DFT results

According to a calculation of effective masses (r2SCAN on HSE06+D3's structure, without spin-orbit coupling), Sn2TeI2 (space group R-3m) has an electron mass in the lightest direction of 0.22 mₑ, an electron mass in the heaviest direction of 1.08 mₑ, a density-of-states mass of the electrons of 0.33 mₑ, an electrons' distance to the next band at their edge of 0.38 eV, an electrons' least distance to the next band, among the states near their edge of 0.31 eV and a mean hole mass of 0.25 mₑ.